Compound & Symmetry & Case & Theory & Mean distance to the nearest neighbour [Å] & Height between the outermost atoms [Å] & Mean spacing of the layers [Å] \\
\hline
ordered ZrS1.5Se0.5 & Pmn21 & isolated sheet, 4 layers & HSE06+D3 & 2.574 & 21.70 & 6.217 \\